- HoTeO3Cl [Pnma, No. 62]: r2SCAN+rVV10 modulus of elasticity in shear 18 GPa, E 49 GPa
- Sc7Ge2Te2 [C2/m]: r²SCAN modulus of elasticity in shear 44 GPa, E 112 GPa
- ilmenite-type ZnSnO3 [R-3]: r²SCAN bulk modulus 170 GPa
- NdMg2RuO6 [Pc]: r²SCAN atomic volume 11.2 Å³/atom